According to transition-state theory on ωB97M-V//r²SCAN+rVV10, the reaction C8H18O3P* + H2 → OctPO3H2 + H* at a full inhibitor layer of octylphosphonic acid (bound by OctPO3H2 + OH* → PC8H18O3* + H2O; 0.7 per nm²) on methylated amorphous SiO2 as a model for SiOCH, with 2.8 Si–CH3 nm⁻² and 1.4 OH nm⁻² (1.45 nm² surface unit cell, gas-phase pressure of 10 Pa) (remark: r2SCAN+rVV10 missed its lab check on layers' densities and losses; one patch of a glass that a learned potential made; the slab may have a lower form) has a lg(k_des/s⁻¹) for gaseous product desorption, T = 250 °C of 12.5.

According to transition-state theory on optB88-vdW//r²SCAN+rVV10, the reaction [CH3O3S]* + Ru(tmm)(CO)3 → [CH3O3S]Ru(tmm)(CO)2* + CO (Ru(tmm)(CO)3 = tricarbonyl(trimethylenemethane)ruthenium) at a full inhibitor layer of methanesulfonic acid (bound by MeSO3H + NH2* → CH3SO3* + NH3; 3.4 per nm²), less one molecule per cell, on amorphous Si3N4 with 4.3 NH2 and 4.3 NH per 100 Å² of surface (1.16 nm² surface unit cell, gas-phase pressure of 10 Pa) (remark: not checked against measurements; its edge-sharing tetrahedra may be unusually reactive; one patch of a glass that a learned potential made; the slab has a lower form; with estimated vibrations) has a lg(k_des/s⁻¹) for gaseous product desorption, T = 250 °C of 12.9.